Calculated properties

| Formula | Space group | System | Method | Remark | Result |
|---|---|---|---|---|---|
| beta-Si3N4 | P63/m | Hf on Si's site next to Mg on Si's site, charge 0, C1 symmetry, local vibrational mode: the 3rd highest of 4, mostly of atoms other than the defect's Mg, in a phonon gap | r²SCAN | - | squared amplitude of the normalised mass-weighted eigenvector on one N atom at a distance of 1.92 Å from the defect Mg 0.64; fraction of the mode's kinetic energy localized on the defect's Mg atom 0.07; kinetic energy distribution (KED) fraction for one silicon atom in the vicinity of the defect 0.06; kinetic energy distribution (KED) fraction for one hafnium atom in the vicinity of the defect 0.04; kinetic energy distribution (KED) fraction for one nitrogen atom in the vicinity of the defect 0.03 |
| CpH adsorbed on Si-terminated TaSi2(10-12) | - | - | detailed balance with unit sticking on r2SCAN+rVV10//rev-vdW-DF2 | the same calculation in rev-vdW-DF2 missed its lab check on binding energies | base-10 logarithm of the desorption rate constant in s⁻¹ at 200 °C 2.9; base-10 logarithm of the desorption rate constant in s⁻¹ at 300 °C 5.6; base-10 logarithm of the desorption rate constant in s⁻¹ at 400 °C 7.4 |
| gaseous BMe2(CH2tBu) | - | name: dimethyl(neopentyl)borane | r2SCAN-D4//ωB97X-D3(BJ) | - | adiabatic ionisation energy 8.68 eV |
| B2 MgAg | - | - | RPBE | not checked against measurements | square of the Drude plasma energy, (ħω_p)² 68.5 eV² |
| wurtzite Al₀.₆₇Sc₀.₃₃N(0001) capacitor with short-circuited Pt(001) electrodes | - | single-domain film of 8 cation layers, minority cations ordered in zigzag chains, sharp interfaces, fcc Pt electrodes strained to the film lattice | PBEsol on r2SCAN+rVV10 geometries | the same calculation in r2SCAN+rVV10 missed its lab check; the electrode is strained by up to 5.8%; includes any change in the interface's bonding | n-type SBH difference between polarization states (away from minus toward the electrode) -0.19 eV |
| bare (111)-oriented copper surface | - | Cl atom (in Al2Cl5; bonded to 2 Al) of reacted Al2Cl6 (split into Al2Cl5 (on Cu) and Cl (on Cu)), at a coverage of 1.14/nm² | RPBE ΔSCF on r2SCAN+rVV10 geometries | not checked against measurements; other products may be lower | ΔBE(Cl 2p3/2) vs. Cl bonded to 2 Al in gas-phase Al₂Cl₆, after adding the work function Φ of the adsorbate-free surface -3.00 eV |
| SiCO glass without hydrogen (carbon content 9 at.%, represented by Si₄₂C₁₀O₆₄) | - | reaction Si-C + H2O → Si-OH + H-C of one molecule with one Si-C bond, 3 typical bonds, averaged | r2SCAN on r2SCAN+rVV10 geometries | the same calculation in r2SCAN+rVV10 missed its lab check on reaction energies; the glass is a bond-switching model | reaction energy relative to the gas-phase molecule and the pristine glass (negative = exothermic) 0.81 eV |
| non-crystalline SiO₂ with 4.1 surface OH groups per square nanometer | - | reaction O-H* + MoO2Cl2 → O-MoO2Cl* + HCl at a full inhibitor layer of ethanol (bound by EtOH + OH* → C2H5O* + H2O; 3.4 per nm²), 1.45 nm² supercell, gas pressure 10 Pa | transition-state theory on rev-vdW-DF2//r2SCAN+rVV10 | not checked against measurements; one patch of a glass that a learned potential made; the slab has a lower form; with estimated vibrations | log10 of net reaction events per site per second at 250 °C, disregarding competing reactions -8.0; log10 of net reaction events per site per second at 400 °C, disregarding competing reactions -6.5; log10 of net reaction events per site per second at 550 °C, disregarding competing reactions -5.4 |